Calculated properties

compound & system & functional & remark & result \\
\hline
bilayer of MoSiGeN4 (N-Ge-N-Mo-N-Si-N from the bottom) on MoSiGeN4 (N-Si-N-Mo-N-Ge-N from the bottom) in AbBcBbA AcCbCcA stacking & sites lettered from the bottom, anions in capitals & LDA & not checked against measurements & energy relative to AbBcBbA BaAcAaB stacking 63.19 meV per unit cell; interlayer gap Δz between the interfacial atomic planes 3.517 Å \\
bilayer of MoSiGeN4 (N-Ge-N-Mo-N-Si-N from the bottom) on MoSi2N4 with its upper layer shifted 5/12 of the cell's long diagonal from AbBcBbA AcCbCcA stacking & sites lettered from the bottom, anions in capitals, strained to a common lattice, AbBcBbA BaAcAaB is at 1/3 & r2SCAN+rVV10 & not checked against measurements & energy relative to AbBcBbA BaAcAaB stacking 14.24 meV per unit cell; interlayer gap Δz between the interfacial atomic planes 2.905 Å; electrostatic potential step Δφ across the slab (vacuum above minus below) 619.7 mV \\
bilayer of WSiGeN4 (N-Si-N-W-N-Ge-N from the bottom) on WSiGeN4 (N-Ge-N-W-N-Si-N from the bottom) in AbBcBbA CbBaBbC stacking & sites lettered from the bottom, anions in capitals & optB86b-vdW & not checked against measurements & energy relative to AbBcBbA BaAcAaB stacking 48.94 meV per unit cell; interlayer gap Δz between the interfacial atomic planes 3.124 Å; interlayer shear frequency ωS in the rigid-layer model 7.2 1/cm; rigid-layer compressional mode frequency 24.2 1/cm \\